With r²SCAN, we obtain for ordered PtS1.75Te0.25 (space group R3m) (remark: without LO-TO splitting) a highest optical phonon frequency at Γ of 347 cm⁻¹.
Calculations on LuAlO3 (space group Imma) with BLYP+D3 (remark: doubtful: it includes the strain energy of another functional's geometry) yield a formation energy from the elements of -3.58 eV/atom.
With PBEsol+SOC, we obtain for MgZrAuAg (space group F-43m) an electronic DOS in a window of about ±0.2 eV centered on the Fermi energy of 0.469 states/eV per atom, an average electron speed at the Fermi level of 4.578 10⁵ m/s, a shear modulus (VRH average) of 38.95 GPa, a VRH-averaged elastic modulus E of 105.3 GPa, a C11 of 145.8 GPa and a C12 of 105.6 GPa.
With PET-OMat-S (machine-learned potential), we obtain for Hf2VAu (space group P4/mmm) a C44 of 62.18 GPa, a ν_VRH of 0.367, a longitudinal sound velocity vl (polycrystalline) of 3.608 km s⁻¹, a transverse acoustic velocity vT in polycrystalline form of 1.652 km s⁻¹ and a ΘD (elastic) of 208.9 K.
With r²SCAN, we obtain for Ca2GaSi (space group Amm2) an electronic DOS in a window of about ±0.2 eV centered on the Fermi energy of 0.289 states/eV per atom, an average electron speed at the Fermi level of 4.547 10⁵ m/s, an intraband plasma frequency ωp (isotropic average) of 2.615 eV and a directionally averaged resistivity–mean free path product of 36.17 10⁻¹⁶ Ω m².
Calculations on PdPt2Bi2 (space group R-3m) (+1% isotropic strain within the (0001) plane) with r²SCAN yield a strain component in the direction normal to (0001) of -1.099 %.
Calculations on Ba3HfZrTiO9 (space group P3m1) (+1% isotropic strain within the (0001) plane) with M06-SX yield a theoretical energy band gap of 4.60 eV.
With optB88-vdW, we obtain for Pb2Fe2OS2F2 (space group I4/mmm) a net magnetic moment μ of 0.86 Bohr magnetons per atom.
Calculations on VAuGa2 (space group P4/mmm) with r²SCAN yield a product of resistivity and electron mean free path in the ab plane of 15.32 10⁻¹⁶ Ω m² and a ρλ along the c-axis of 23.07 10⁻¹⁶ Ω m².
With HISS, we obtain for Ca3VO4 (space group P2/c) a mean atomic volume of 12.6 Å³/atom.
Calculations on B19 AuCd (space group Pmma) with BEEF-vdW (remark: doubtful: it relaxed to a cell whose proportions differ from the given one's by over 8%) yield an electronic DOS in a window of about ±0.4 eV centered on the Fermi energy of 0.280 states/eV per atom and a highest Γ-point phonon frequency of the simulation cell of 134.5 cm⁻¹.
With PET-OMAD-S (machine-learned potential), we obtain for ordered Ga0.5Al0.5P (space group P2/m) a formation energy from the elements of -0.29 eV/atom.